HSE06 predicts that Li2 S6 U1 V2 (C2/m, monoclinic) has a calculated band gap Eg of 1.0 eV.